DFT (PBE) run on Fe4ZrSr (F-43m, #216), under 12 GPa finished: unit-cell parameter a = 7.037 angstrom, density ρ = 7.667 g cm⁻³, mean distance to the closest neighbouring atom = 2.623 angstrom, shortest center-to-vertex distance in the Sr coordination polyhedron = 2.919 angstrom, maximum distance from Sr to its first-shell neighbors = 3.047 angstrom, dilatation ΔV/V = -10.80 %
PET-OMat-S (machine-learned potential) run on Pd2ZnMn (Pmmm, #47) finished: cell volume per atom = 15 Å3/atom
HSE03 run on GeBi2SeTe3 (Imm2, #44), under 3 GPa (remark: doubtful: the gap is so narrow that the bands may be crossed or inverted) finished: calculated band gap = 0.1 eV
HSE06 hybrid DFT run on MnCd3As2I2 (P3m1, #156), ferromagnetic (0001) planes stacked antiferromagnetically finished: calculated band gap = 0.5 eV
LDA (VWN) run on Mn2AuZn (P4/mmm) (remark: not the ground state) finished: average DOS within approximately ±0.2 eV of the Fermi level = 0.725 states/eV per atom, average Fermi velocity = 3.757 10⁵ m/s, degree of spin polarisation around E_F = -47.73 %, maximum site-projected spin moment = 3.535 Bohr magnetons
DFT (PBEsol) run on LuGaO3 (R3c, #161) finished: Voigt–Reuss–Hill shear modulus = 68.79 GPa, aggregate Young's modulus Y (VRH) = 179.8 GPa, elastic modulus C11 = 309.1 GPa, elastic modulus C12 = 164.5 GPa, elastic modulus C13 = 90.73 GPa
PET-OMAD-S (machine-learned potential) run on nickel selenide, 2D sheet, in-plane strain: +4%, biaxial finished: strain-induced change in total energy = 6.899 meV/atom, mean normal membrane stress (tension positive) = 0.719 N/m
DFT (PBE) run on TiHfCN (P4/mmm), +2% biaxial strain in the (001) plane finished: frequency of the lowest Γ-point optical mode (negative values denote imaginary frequencies) = 192.7 cm-1